Calculated properties

RbAg<sub>3</sub>Te<sub>2</sub> (space group C2/m), (001) face, Rb-terminated, with Te beneath, from the bulk band edges by HSE06 hybrid DFT → ionization energy 2.90 eV
pyrite PtN<sub>2</sub>, (110) face, terminated by PtN<sub>2</sub> (out of Pt<sub>2</sub>N<sub>2</sub>), with N beneath, from the bulk band edges by HSE06 hybrid DFT → ionization energy 5.53 eV